1. (1 1 0)-oriented Ba2CaPd2 surface (space group No. 127): r²SCAN surface energy per unit area 0.5 J/m²